First-principles data

a-InGaZnO4 at a low density of 5.24 g/cm³, O atom (bonded to 2 In and 1 Ga; 2.98 Å from the defect) at an O vacancy holding one H (charge +1; as H on metal; the missing O was bonded to 2 In and 2 Zn; nearest metals In at 2.2 Å, Zn at 2.3 Å, Zn at 3.2 Å, In at 3.3 Å and Ga at 3.5 Å)
functional: HSE06 on r²SCAN geometries
remark: such values missed their lab check; a learned potential made the glass; includes a lasting rearrangement of the glass
¹⁷O C_Q: 5.71 MHz